{"compound": "anatase TiO2", "space_group": "I41/amd", "system": "Co on Ti's site, net spin 1 μB at charge 0 and 2 μB at charge -1, in a metastable form at charge -1", "method": "DD-r2SCAN", "remark": "the same atoms are lower as another defect; a lower electronic state was found; the host also self-traps holes; such barriers missed their lab check, and real ones can be far lower", "height of the crossing point above the initial-state minimum in the configuration coordinate diagram, hole capture at q = -1 [eV]": 0.15, "Marcus-theory energy barrier to hole capture, initial charge -1 [eV]": 0.09}
{"compound": "AlCl3(ad) → AlCl2(ad) + Cl(ad) on Al/Ni-terminated NiAl(110) precovered with CH2CHCH2 at 3.2 × 10¹⁴ cm⁻²", "system": "0.94 nm² surface supercell", "method": "harmonic transition-state theory on rev-vdW-DF2", "remark": "this method missed its lab check on clean surfaces' barriers; the surface itself rearranges; may be too fast, as any rise to the separated fragments isn't counted", "log10(k_f/s⁻¹) at 200 °C": 6.8, "log10(k_f/s⁻¹) at 300 °C": 7.8, "log10(k_f/s⁻¹) at 400 °C": 8.5}